{"formula": "F2 Fr1 K1", "sg": "R3̄m", "case": "-3.6% biaxial strain parallel to (0001), zero out-of-plane strain", "xc": "DFT-PBEsol", "strain-induced change in total energy [meV/atom]": 12.99, "average in-plane normal stress (+ tensile, − compressive) [GPa]": -2.708}
{"formula": "inverse perovskite Sr₃PbO", "case": "biaxially strained by -2% in the (110) plane", "xc": "r²SCAN+rVV10", "strain-induced change in total energy [meV/atom]": 7.912, "average in-plane normal stress (+ tensile, − compressive) [GPa]": -2.453}
{"formula": "Sr4 Te3", "sg": "R3̄m", "case": "uniaxially strained by -1% along [112̄0]", "xc": "DFT-PBEsol", "strain-induced change in total energy [meV/atom]": 0.446, "σ_uniaxial (tensile > 0) [GPa]": -0.363}
{"formula": "cinnabar (HgS)", "case": "biaxially strained by -1.6% in the (112̄0) plane", "xc": "rVV10", "strain-induced change in total energy [meV/atom]": 2.170, "average in-plane normal stress (+ tensile, − compressive) [GPa]": -0.890}